Pt5Cu2Ga [Pbam, orthorhombic] was studied in r²SCAN+SOC, where its DOS within ~0.4 eV of E_F equals 0.606 states/eV per atom.

A (10-10) slab of PtAl4Si [R-3m, rhombohedral] (3.7 Å thick film) was studied in DFT (PBEsol), where its E_surf equals 1.43 J m⁻².

Within optPBE-vdW, neutral Ar_i in MgSc2VO6 [P1, triclinic] (vs. pure elements, 30 atoms/cell) (remark: doubtful: it includes the strain energy of another functional's geometry) is found to have a formation energy of 6.91 eV.

Within r2SCAN meta-GGA, Ba2SrLu4O9 [R32, rhombohedral] is found to have a mean atomic volume of 16.0 Å3/atom.

Cd4Zn6TeS3Se6 [Pm, monoclinic] was studied in DFT (PBEsol), where its theoretical density equals 5.293 g/cc, its mean nearest-neighbour distance equals 2.435 Å, its unit-cell edge length a equals 7.059 Å, its cell parameter along the b axis equals 4.088 Å, its unit-cell parameter c equals 16.90 Å and its lattice angle β of the conventional cell equals 97.89 degrees.

The (10-10) surface of MgIr2Sn2 [P-3m1] (11.6 Å film) was studied in r2SCAN meta-GGA, where its DOS within ~0.2 eV of E_F equals 0.443 states/eV per atom.

CdZn4S5 [Imm2] was studied in DFT (PBEsol) (remark: without LO-TO splitting), where its ω_max(Γ) equals 331 cm^-1.

Within r2SCAN meta-GGA, a (0001) slab of TaRh3 [P63/mmc, hexagonal] (6.6 Å thick film) is found to have a DOS within ~0.2 eV of E_F of 1.053 states/eV per atom.